| Crystal | System | Functional | Remark | Ground-state partial charge on W from Bader analysis [e] | Bader charge on W in the core-hole state, including the charge of the hole [e] |
|---|---|---|---|---|---|
| clean (110) surface of tungsten | surface W atom (bonded to 10 W, and to Cl and Hf of the adsorbate; level with the adsorbate-free surface's top heavy atom) beside reacted HfCp2Cl2 (split into C10H9ClHf (on W), H (on W) and Cl (on W)), θ = 0.88 nm⁻² | r2SCAN on r2SCAN+rVV10 geometries | other products may be lower | 0.01 | -0.58 |